HSEsol predicts that monoclinic CrTa5 (C2/m) (uniaxial strain ε = +1% along [001]) has a density of states N(E) averaged over approximately E_F ± 0.2 eV of 0.836 states/eV per atom, an energy relative to the unstrained structure of 0.916 meV/atom and a uniaxial stress σ (positive in tension) of 1.947 GPa.